Calculated properties

HISS predicts that V_O in a-In-Zn-O (In:Zn = 1:5) (remark: a learned potential made the glass; not checked against measurements; some of its traps are shallow in r2SCAN, and may ionise in a larger cell) has a σ of ε(+2/0) over sites of 0.39 eV, a σ of ε(+2/0) over sites, after any downhill hop at each charge of 0.36 eV and a σ of the (+2/0) transition level over sites, same site for both charge states of 0.34 eV.